Calculated properties

* Mg2SnSiP4 [I-4], Bi substituting for Sn, 1 in 8: AM05 (remark: doubtful: the moment doesn't fit the electron count, so bands are partly filled on this k-mesh) theoretical largest Eg near the Fermi energy 0.721 eV, theoretical energy of the lowest unoccupied state relative to the highest occupied state 0.000 eV
* monoclinic Mo3Re2S10 [Cm, #8], two-dimensional (2D) nanosheet, 2L: rVV10 work function Φ 4.57 eV
* monoclinic ZrMoO5 [C2/c, #15], Cl dopant on an O site (site 2 of 3), 1 out of 20: DD-r²SCANH (remark: doubtful: the result may have an error that comes from the set-up or the analysis) max. atomic spin moment ms 0.499 μB
* hexagonal NbWIr6 [P-6m2, #187], neutral Ir vacancy (site 2 of 2), vs. pure elements, 24 atoms/cell: SG4 (remark: doubtful: it includes the strain energy of another functional's geometry) formation enthalpy 3.21 eV
* Ga3As2Sb [P21]: hybrid DFT (HSE06) theoretical largest Eg near the Fermi energy 0.839 eV, theoretical energy of the lowest unoccupied state relative to the highest occupied state 0.839 eV
* tetragonal BaLiCuAs2 [P4/nmm, #129]: DFT (r2SCAN) unit cell dimension a 4.496 angstrom, c 10.34 angstrom, mass density 5.681 g/cm3, ⟨dNN⟩ 2.722 angstrom, Li–neighbour distance averaged over the 4 closest atoms 2.689 angstrom
* tetragonal MgLa2Au3Ga4 [P-4m2, #115], neutral interstitial C atom, 30-atom host supercell: HSEsol electronic density of states near the Fermi level (within about 0.4 eV) 0.349 states/eV per atom
* rhombohedral Ti4CrN5 [R-3m, #166], neutral Cr vacancy, 40-atom host supercell: DFT (r2SCAN) electronic density of states near the Fermi level (within about 0.4 eV) 0.356 states/eV per atom, spin polarization P close to the Fermi level -8.78 %, total spin magnetic moment of the cell 6.026 μB, max. atomic spin moment ms 2.388 μB